tetragonal CaZnF4 (space group P4/mmm); SevenNet-0 (machine-learned potential); mixing energy relative to CaF2 and ZnF2 in the Fm-3m structure 32.47 meV/atom